Computed values

crystal & system & method & remark & result \\
\hline
vacuum-separated Hf$_{0.5}$Zr$_{0.5}$O$_2$ (101) slab containing 8 cation planes and constructed from the non-centrosymmetric orthorhombic structure (space group Pca2_1) & bare faces, alternately stacked Hf and Zr planes, polar direction parallel to c & r²SCAN+rVV10 & not checked against measurements; includes the effect of the field from its faces' net charge & slab energy in excess of the bulk crystal divided by the total area of both surfaces 2.207 J m-2; total energy relative to the bulk m-phase (P21/c) 672.4 meV per cation \\
vacuum-separated HfO$_2$ (101) slab containing 8 cation planes and constructed from the non-centrosymmetric orthorhombic structure (space group Pca2_1) & polar axis ∥ c, double-sided H$_2$O adsorption at 1 per 36 Å² per face & r²SCAN on r²SCAN+rVV10 geometries & not checked against measurements; includes the effect of the field from its faces' net charge; it may have no barrier to the lower form; only metastable & surface excess energy per unit area relative to the parent crystal and gaseous H$_2$O at 0 K, averaged over both sides 1.018 J m-2; energy with respect to the bulk monoclinic (P21/c) phase and isolated H$_2$O at 0 K 350.7 meV per cation \\
vacuum-separated ZrO$_2$ (011) slab containing 8 cation planes and constructed from the non-centrosymmetric orthorhombic structure (space group Pca2_1) & polar axis: c, adsorbate: O as peroxide, atoms added per face per cell: 3, cell area: 38 Å² & r²SCAN+rVV10 & not checked against measurements; includes the effect of the field from its faces' net charge & surface excess energy per unit area relative to the parent crystal and gaseous O$_2$ at 0 K, averaged over both sides 2.383 J m-2; energy with respect to the bulk monoclinic (P21/c) phase and isolated O$_2$ at 0 K 738.2 meV per cation \\